{"formula": "Y5Sn2Te5", "sg": "#139", "xc": "r2SCAN meta-GGA", "crystal density [g/cm3]": 6.12, "formation energy with respect to competing phases [meV per atom]": 52, "cohesive energy (E_coh) [eV atom⁻¹]": 4.58, "DOS at EF [per eV per atom]": 0.31}
{"formula": "inverse spinel magnesium thioindate", "sg": "#74", "lab value": "MgIn2S4 (spinel, Fd-3m): density = 4.132 g/cm³ (X-ray density)", "xc": "r2SCAN+rVV10", "crystal density [g/cm3]": 4.12, "formation energy with respect to competing phases [meV per atom]": -7, "cohesive energy (E_coh) [eV atom⁻¹]": 3.83}
{"formula": "B5C2", "sg": "#5", "xc": "r2SCAN+rVV10", "crystal density [g/cm3]": 2.71, "cohesive energy (E_coh) [eV atom⁻¹]": 6.77}
{"formula": "Be4SiP4", "sg": "#215", "xc": "r2SCAN meta-GGA", "crystal density [g/cm3]": 2.37, "formation energy with respect to competing phases [meV per atom]": 133, "cohesive energy (E_coh) [eV atom⁻¹]": 3.96, "DOS at EF [per eV per atom]": 0.04}
{"formula": "LiGeS2", "sg": "#166", "xc": "r2SCAN+rVV10", "crystal density [g/cm3]": 3.56, "formation energy with respect to competing phases [meV per atom]": 128, "cohesive energy (E_coh) [eV atom⁻¹]": 3.68, "DOS at EF [per eV per atom]": 0.29}
{"formula": "LiCr(SeO3)2", "sg": "P3", "xc": "r2SCAN+U", "crystal density [g/cm3]": 4.09, "formation energy with respect to competing phases [meV per atom]": 52}
{"formula": "BaSn3S4", "sg": "R3", "xc": "r2SCAN+rVV10", "crystal density [g/cm3]": 4.52, "formation energy with respect to competing phases [meV per atom]": 33, "cohesive energy (E_coh) [eV atom⁻¹]": 4.12}
{"formula": "MgTiTeO6", "sg": "#149", "xc": "r2SCAN+U", "crystal density [g/cm3]": 5.30, "formation energy with respect to competing phases [meV per atom]": 91}